{"formula": "4H SiC(112̄0)/trigonal SiO₂(101̄0)", "xc": "r2SCAN+rVV10 with HSE06 band edges", "CBO (SiC − SiO₂) [eV]": -1.92}